First-principles data

[DFT (r2SCAN)] alpha-Al2O3 [R-3c], C(Al)–C(Al) pair, charge -4, C1 symmetry, local vibrational mode: the 3rd highest of 5, mainly a stretch of O-C: fractional contribution of one of the defect's two carbon atoms to the kinetic energy of the mode = 0.49, fraction of the mode's kinetic energy on one O atom 1.36 Å from the defect C atom = 0.35, mode kinetic energy fraction on the second of the defect's two C atoms = 0.07, fraction of the mode's kinetic energy on one O atom 1.44 Å from the defect C atom = 0.03, angle between the c axis and the displacement of one of the two C atoms in the defect = 42 degrees
[DFT (r2SCAN)] 4H-SiC, H(i)–O(i) pair, 4H polytype, charge +1, Cs symmetry, local vibrational mode: the 5th highest of 7 (remark: may lie within the host's longitudinal optical band): kinetic energy fraction of the mode localized on a C neighbor at 1.09 Å from the defect H = 0.51, mode kinetic energy fraction on the defect H = 0.16, mode kinetic energy fraction on the larger contributor of 2 nearby Si atoms = 0.10, fraction of the mode's kinetic energy on a nearby Si atom (smaller contribution of 2 such atoms) = 0.10
[DFT (r2SCAN)] Si, Pt(Si)–F(i) pair, charge 0, C1 but nearly Cs symmetry, local vibrational mode: the only one, mainly a stretch of Si-F: mode kinetic energy fraction on the defect F = 0.63, kinetic energy fraction of the mode localized on a Si neighbor at 1.72 Å from the defect F = 0.32, angle of the mode eigenvector to a ⟨111⟩ axis at the defect's fluorine atom = 2 degrees
[DFT (r2SCAN)] m-HfO2, Si(Hf)–N(i) pair, charge +3, C1 symmetry, local vibrational mode: the 3rd highest of 4 (remark: may lie within the host's longitudinal optical band): fraction of the mode's kinetic energy on one O atom 1.72 Å from the defect Si atom = 0.02
[DFT (r2SCAN)] low quartz (SiO2), B(Si)–F(i) pair, charge -1, C1 symmetry, local vibrational mode: the 3rd highest of 4, in a phonon gap: fractional contribution to the mode's kinetic energy from the larger contributor of 2 oxygen atoms 1.37 Å from the defect's boron = 0.26, largest single-atom fractional contribution to the kinetic energy of the mode among 3 nearby silicon atoms = 0.23, mode kinetic energy fraction on the defect B = 0.18, fraction of the mode's kinetic energy on an O atom 1.37 Å from the defect's B (smaller fraction of 2 such atoms) = 0.08, fraction of the mode's kinetic energy on one O atom 1.36 Å from the defect B atom = 0.07, fraction of the mode's kinetic energy on a nearby Si atom (2nd largest contribution among 3 such atoms) = 0.07
[DFT (r2SCAN)] β-Si3N4, C(Si)–Mg(Si) pair, charge -2, C1 symmetry, local vibrational mode: the 3rd highest of 3 found about its light atoms, mostly of atoms other than the defect's C, in a phonon gap (remark: further local modes may be missing): fraction of the mode's kinetic energy on one N atom 1.32 Å from the defect C atom = 0.35, fraction of the mode's kinetic energy on one N atom 1.41 Å from the defect C atom = 0.21, mode kinetic energy fraction on the larger contributor of 2 nearby Si atoms = 0.17, fraction of the mode's kinetic energy on a nearby Si atom (smaller contribution of 2 such atoms) = 0.10, mode kinetic energy fraction on the defect C = 0.04
[DFT (r2SCAN)] wurtzite GaN [P63mc], Fe on Ga's site next to interstitial H, charge +1, C3v symmetry, local vibrational mode: the 3rd highest of 3, mostly of atoms other than the defect's H, in a phonon gap: fraction of the mode's kinetic energy on one N atom 1.02 Å from the defect H atom = 0.47, largest single-atom fractional contribution to the kinetic energy of the mode among 3 nearby nitrogen atoms = 0.14, fraction of the mode's kinetic energy on a nearby N atom (2nd largest contribution among 3 such atoms) = 0.08, normalised kinetic energy distribution (KED) weight of the N atom contributing 3rd most to the mode out of 3 nearby = 0.05, mode kinetic energy fraction on the defect H = 0.03